Calculated properties

We ran DD-RSH-CAM on Nb on Zr's site in ZrO2 (Pca21) (remark: less sure for a partly filled d or f shell; an unsure finite-size correction; the carriers may be the host's own; a charge may not be stable; this method missed its lab check) and found that its charge-state transition level (5−/4−) referenced to the VBM is 6.07 eV and its charge-state transition level (5−/4−) under the CBM is 0.41 eV. We ran r2SCAN+rVV10 on r2SCAN geometries on Ni interstitial in a-Hf2Si2O5N2 (mean over cells' lowest sites) (remark: not checked against measurements; a learned potential made the glass; charge or spin leaves the guest in some cells; inside a band) and found that its charge-state transition level (2+/3+) referenced to the VBM is -0.16 eV. We ran DD-r2SCAN on Fe_In in ZB indium phosphide (in its lowest form at each charge) and found that its charge-state transition level (−/0) referenced to the VBM is 0.82 eV, its pressure coefficient of the (0/-1) transition level relative to the valence band maximum is 4 meV/GPa and its shift per unit pressure of the (0/-1) trap depth measured from the conduction band edge, EC − ET is 83 meV/GPa. In the lab, InP (F-43m) shows a defect level above the valence band of 0.7 eV (for Fe, deep acceptor). We ran DFT-HSE06 on Pd_i in MgZn7Se8 (F-43m, no. 216) (an ordered alloy) (remark: a lower state may be missing; less sure for a partly filled d or f shell; the host's gap may be too narrow; this method missed its lab check) and found that its charge-state transition level (0/+) referenced to the VBM is 0.82 eV and its charge-state transition level (0/+) under the CBM is 1.68 eV. When Sb on B's site beside an adatom of H in free-standing monolayer h-BN is calculated with dielectric-dependent range-separated hybrid r2SCAN (remark: such values missed their lab check), the charge-state transition level (0/+) referenced to the VBM is 2.76 eV, the (+1/0) charge transition level relative to the vacuum level is -5.09 eV, the charge-state transition level (−/0) referenced to the VBM is 5.73 eV and the (0/-1) charge transition level relative to the vacuum level is -2.12 eV. When Sr_La in rhombohedral perovskite lanthanum aluminate (in its lowest form at each charge) is calculated with DD-r2SCAN (remark: not checked against measurements), the charge-state transition level (−/0) referenced to the VBM is 0.63 eV. We ran r2SCAN+rVV10 with HSE06 band edges on N_i in 2H-molybdenum ditelluride (remark: a lower state may be missing) and found that its charge-state transition level (0/+) referenced to the VBM is 0.49 eV and its charge-state transition level (0/+) under the CBM is 0.70 eV. When the Ca_Hf–V_O center in baddeleyite-type hafnium oxide (on the O site with 3 Hf neighbours at a mean 2.08 Å, net spin 1 μB at charge +1 and 0 μB at charge 0) is calculated with DD-r2SCAN (remark: one charge is never the lowest (negative U)), the charge-state transition level (0/+) referenced to the VBM is 1.06 eV and the charge-state transition level (0/+) under the CBM is 5.52 eV. We ran DFT-HSE06 on vanadium (V, which isn't a vacancy) on Si's site next to interstitial H in 4H-SiC (P63mc) (on the quasi-cubic site of Si, net spin 1 μB at charge +1 and 2 μB at charge 0) and found that its charge-state transition level (0/+) referenced to the VBM is 1.25 eV and its charge-state transition level (0/+) under the CBM is 1.89 eV. We ran DFT-r2SCAN on Mg on Si's site next to P on Si's site in alpha-quartz SiO2 (P3221) (net spin 1 μB at charge -2 and 0 μB at charge -3) (remark: one charge is never the lowest (negative U); the pair isn't bound at some charges; an unsure charge correction; this method missed its lab check) and found that its charge-state transition level (3−/2−) referenced to the VBM is 5.80 eV and its charge-state transition level (3−/2−) under the CBM is 0.81 eV. When Gd_Cd in cubic cadmium sulfide (F-43m, no. 216) is calculated with r2SCAN with HSE06 band edges + a hydrogenic model with r2SCAN's band mass (remark: this method missed its lab check; 4f levels left out), the charge-state transition level (0/+) referenced to the VBM is 2.08 eV and the charge-state transition level (0/+) under the CBM is 0.03 eV. When the Ti_Al–H_i center in 2H-aluminum nitride (net spin 0 μB at charge 0 and 1 μB at charge -1) is calculated with DFT-HSE06, the charge-state transition level (−/0) referenced to the VBM is 4.15 eV and the charge-state transition level (−/0) under the CBM is 1.45 eV. We ran DFT-r2SCAN on the Na_Mg–Ti_Mg center in B1 magnesium oxide (in its lowest form at each charge) (remark: not checked against measurements) and found that its charge-state transition level (0/+) referenced to the VBM is 3.03 eV, its pressure coefficient of the (+1/0) transition level relative to the valence band maximum is 2 meV/GPa and its shift per unit pressure of the (+1/0) trap depth measured from the conduction band edge, EC − ET is 59 meV/GPa. We ran DD-RSH-CAM on Ge_Cd in Mg3CdTe4 (P-43m, no. 215) (an ordered alloy) (remark: spin-orbit coupling matters here, and is left out) and found that its charge-state transition level (+/2+) referenced to the VBM is 1.03 eV, its charge-state transition level (+/2+) under the CBM is 2.32 eV, its charge-state transition level (0/+) referenced to the VBM is 1.40 eV, its charge-state transition level (0/+) under the CBM is 1.95 eV, its charge-state transition level (−/0) referenced to the VBM is 3.24 eV and its charge-state transition level (−/0) under the CBM is 0.12 eV. When Cr_i in trigonal yttrium oxyfluoride is calculated with r2SCAN with HSE06 band edges (remark: a lower state may be missing; less sure for a partly filled d or f shell; an unsure finite-size correction; the host's gap may be too narrow), the charge-state transition level (2+/3+) referenced to the VBM is 2.74 eV and the charge-state transition level (2+/3+) under the CBM is 3.90 eV. We ran DFT-HSE06 on Rh_Zr in HZO (Cmmm, no. 65) (remark: less sure for a partly filled d or f shell; an unsure finite-size correction; the host's gap may be too narrow) and found that its charge-state transition level (5−/3−) referenced to the VBM is 4.99 eV and its charge-state transition level (5−/3−) under the CBM is 0.37 eV. When Li_In in InAl3As4 (P-43m, no. 215) (an ordered alloy) is calculated with G0W0@r2SCAN + r2SCAN relaxation energies (remark: not converged with the cell's size; not checked against measurements), the charge-state transition level (2−/−) referenced to the VBM is 0.62 eV. We ran DFT-HSE06 on an adatom of N on free-standing monolayer GaS (remark: the same atoms are lower as another defect; such values missed their lab check) and found that its charge-state transition level (0/+) referenced to the VBM is 0.31 eV, its charge-state transition level (0/+) under the CBM is 2.92 eV, its (+1/0) charge transition level relative to the vacuum level is -6.46 eV, its charge-state transition level (−/0) referenced to the VBM is 2.21 eV, its charge-state transition level (−/0) under the CBM is 1.03 eV and its (0/-1) charge transition level relative to the vacuum level is -4.57 eV. We ran DFT-HSE06 on the Si_N–H_i center in beta-silicon nitride (on the N site with 3 Si neighbours at a mean 1.74 Å, net spin 0 μB at charge +2 and 1 μB at charge +1, in a metastable form at charge +2) (remark: one charge is never the lowest (negative U); the pair isn't bound at some charges) and found that its charge-state transition level (+/2+) referenced to the VBM is 1.51 eV and its charge-state transition level (+/2+) under the CBM is 4.25 eV. We ran r2SCAN with HSE06 band edges on Ge_Ga in Ga3AlP4 (P-43m, no. 215) (an ordered alloy) (remark: this method missed its lab check) and found that its charge-state transition level (0/+) referenced to the VBM is 2.11 eV and its charge-state transition level (0/+) under the CBM is 0.18 eV. When Co_i in rhombohedral barium titanate is calculated with DD-RSH-CAM (remark: a lower state may be missing; less sure for a partly filled d or f shell; an unsure finite-size correction; the carriers may be the host's own; a charge may not be stable; this method missed its lab check), the charge-state transition level (3+/5+) referenced to the VBM is 0.99 eV and the charge-state transition level (3+/5+) under the CBM is 4.20 eV. When the Au_Si–Li_i center in diamond cubic silicon (in its lowest form at each charge) is calculated with DD-r2SCAN (remark: the spin is unsure), the charge-state transition level (0/+) referenced to the VBM is 0.26 eV, the pressure coefficient of the (+1/0) transition level relative to the valence band maximum is -5 meV/GPa and the shift per unit pressure of the (+1/0) trap depth measured from the conduction band edge, EC − ET is -12 meV/GPa. We ran DFT-HSE06 on O_i in a-In-Ga-Zn-O (In:Ga:Zn = 1:1:2) (at a site where it rests at charge 0 as a peroxide ion, with O bonded to Ga at 1.93 Å, Zn at 2.04 Å, and O bonded to Ga at 1.89 Å, Zn at 1.97 Å) (remark: a learned potential made the glass; not checked against measurements, and a related check on crystals missed; one site in one model; includes a lasting rearrangement of the glass) and found that its charge-state transition level (2−/0) referenced to the VBM is 1.06 eV. We ran HISS on Sb on Ga's site in beta-Ga2O3 (C2/m) (on the Ga site with 6 O neighbours at a mean 2.00 Å, net spin 1 μB at charge +1 and 0 μB at charge 0) (remark: one charge is never the lowest (negative U); this method missed its lab check) and found that its charge-state transition level (0/+) referenced to the VBM is 3.97 eV and its charge-state transition level (0/+) under the CBM is 1.42 eV. When Ag_i in dysprosium oxide (Ia-3, no. 206) is calculated with DFT-HSE06 (remark: a lower state may be missing; the carriers may be the host's own; less sure for a partly filled d or f shell; the host's gap may be too narrow; this method missed its lab check), the charge-state transition level (+/2+) referenced to the VBM is 0.79 eV and the charge-state transition level (+/2+) under the CBM is 4.68 eV. We ran DD-RSH-CAM on Bi_Si in silicon carbodiimide nitride (Aea2, no. 41) (remark: spin-orbit coupling matters here, and is left out; this method missed its lab check) and found that its charge-state transition level (−/0) referenced to the VBM is 2.47 eV and its charge-state transition level (−/0) under the CBM is 4.98 eV. When Mo interstitial in a-GeSe (mean over cells' lowest sites) is calculated with DD-PBE0 on r2SCAN geometries (remark: not checked against measurements; a learned potential made the glass; an electronic state is unsure), the charge-state transition level (2+/3+) referenced to the VBM is 0.18 eV, the charge-state transition level (+/2+) referenced to the VBM is 0.47 eV and the charge-state transition level (0/+) referenced to the VBM is 0.61 eV. When Ni_Cd in zinc-blende cadmium telluride (F-43m, no. 216) (net spin 2 μB at charge 0 and 1 μB at charge -1) is calculated with HISS (remark: this method missed its lab check), the charge-state transition level (−/0) referenced to the VBM is 1.17 eV and the charge-state transition level (−/0) under the CBM is 0.68 eV. Experiment gives CdTe (F-43m) a defect level below the conduction band of 0.92 eV (for Ni, deep acceptor, Cd site). We ran DD-RSH-CAM + a hydrogenic model with r2SCAN's band mass on Zn_Ga in GaAlSb2 (P-4m2, no. 115) (an ordered alloy) (remark: spin-orbit coupling matters here, and is left out; this method missed its lab check) and found that its charge-state transition level (−/0) referenced to the VBM is 0.02 eV and its charge-state transition level (−/0) under the CBM is 1.14 eV. We ran HISS on Fe on Sn's site in rutile SnO2 (P42/mnm) (net spin 4 μB at charge 0 and 5 μB at charge -1) (remark: this method missed its lab check) and found that its charge-state transition level (−/0) referenced to the VBM is 1.06 eV and its charge-state transition level (−/0) under the CBM is 2.99 eV. We ran DFT-r2SCAN on Co interstitial in a-Si4O5N2 (mean over cells' lowest sites) (remark: not checked against measurements; a learned potential made the glass; charge or spin leaves the guest in some cells) and found that its charge-state transition level (0/+) referenced to the VBM is 2.20 eV and its charge-state transition level (−/0) referenced to the VBM is 3.30 eV. When K on Si's site in ZrSiO4 (I41/amd) is calculated with G0W0@r2SCAN + r2SCAN relaxation energies (remark: the host's gap may be too narrow; the carriers probably lie mostly on the host's atoms; not converged with the cell's size; not checked against measurements), the charge-state transition level (+/2+) referenced to the VBM is 1.69 eV, the charge-state transition level (0/+) referenced to the VBM is 2.85 eV and the charge-state transition level (−/0) referenced to the VBM is 2.49 eV.